Computed values

Task: estimate the DFT-r2SCAN result for K$_2$Mg$_2$AsBi [P4mm, no. 99].
Answer: calculated energy band gap 1.13 eV

Task: estimate the DFT-HSE06 result for Hf$_5$Fe$_4$Pd [P4/mmm, no. 123].
Answer: calculated energy band gap 0.00 eV